First-principles data

Li2Cd3GeTe3Se2S (space group P1, triclinic) | r²SCAN+rVV10 | density: 5.10 g cm⁻³ | decomposition energy ΔEd (compound minus competing phases): 32 meV/atom | atomization energy per atom: 2.98 eV/atom
vanadium dioxide fluoride (space group Cmm2, orthorhombic) | r²SCAN+U | density: 3.01 g cm⁻³ | decomposition energy ΔEd (compound minus competing phases): 59 meV/atom
Si3PON5 (space group P1) | DFT (r2SCAN) | density: 2.90 g cm⁻³ | decomposition energy ΔEd (compound minus competing phases): 4 meV/atom | atomization energy per atom: 5.73 eV/atom
Zn15In2P12 (space group C2/c) | DFT (r2SCAN) | density: 4.70 g cm⁻³ | decomposition energy ΔEd (compound minus competing phases): 24 meV/atom | atomization energy per atom: 2.59 eV/atom
MnBe2B2 (space group C2/m, monoclinic) | DFT (r2SCAN) | density: 3.62 g cm⁻³ | decomposition energy ΔEd (compound minus competing phases): 238 meV/atom | atomization energy per atom: 4.64 eV/atom | density of states at the Fermi level: 0.29 per eV per atom
cubic scandium dodecaboride | DFT (r2SCAN) | density: 2.86 g cm⁻³ | decomposition energy ΔEd (compound minus competing phases): -18 meV/atom | atomization energy per atom: 6.25 eV/atom | density of states at the Fermi level: 0.08 per eV per atom; vs experiment: density = 2.836 g/cm³ (cubic, X-ray density)
K2PrSbS4 (space group C2, monoclinic) | DFT (r2SCAN) | density: 3.51 g cm⁻³ | decomposition energy ΔEd (compound minus competing phases): 35 meV/atom
Na3Pd (space group Pnma, orthorhombic) | DFT (r2SCAN) | density: 2.84 g cm⁻³ | decomposition energy ΔEd (compound minus competing phases): 57 meV/atom | atomization energy per atom: 1.85 eV/atom | density of states at the Fermi level: 0.31 per eV per atom
Be2ThGeN4 (space group I-42m) | DFT (r2SCAN) | density: 7.21 g cm⁻³ | atomization energy per atom: 5.50 eV/atom
Ba2In2O4(O2) (space group Amm2, orthorhombic) | DFT (r2SCAN) | density: 6.43 g cm⁻³ | decomposition energy ΔEd (compound minus competing phases): 125 meV/atom | atomization energy per atom: 4.61 eV/atom
chalcopyrite copper aluminum sulfide | SCAN | density: 3.52 g cm⁻³; vs experiment: density = 3.47 g/cm³ (chalcopyrite)
phosphoryl nitride (space group Ima2, orthorhombic) | DFT (r2SCAN) | density: 2.55 g cm⁻³ | decomposition energy ΔEd (compound minus competing phases): 35 meV/atom | atomization energy per atom: 4.92 eV/atom